When an O vacancy with added N near the interface of amorphous HfO2 on amorphous Al2O3 (0.1 Å into the amorphous Al2O3 from interface 1) is calculated with r2SCAN meta-GGA (remark: one site in one model; the defect moves or rebonds away from this site; a lower structure may be missing; includes a wider rearrangement of the stack; not checked against measurements), the binding energy of N relative to a free N atom (positive if bound), charge state +2 before and after binding is 1.64 eV and the dissociation energy for release of a free N atom, EF at midgap of a-HfO2 is 3.75 eV.
We ran transition-state theory on PBEsol with r2SCAN+rVV10's prefactor on an isolated Al adatom at the B-type step (triangular microfacet) on Os(0001) (remark: the same calculation in r2SCAN+rVV10 missed its lab check on barriers) and found that its hopping rate per path along the step edge, at its foot, at 25 °C is 2.6e+08 s⁻¹, its hopping rate per path along the step edge, at its foot, at 100 °C is 1.7e+09 s⁻¹, its hopping rate per path along the step edge, at its foot, at 250 °C is 1.4e+10 s⁻¹ and its hopping rate per path along the step edge, at its foot, at 400 °C is 4.6e+10 s⁻¹.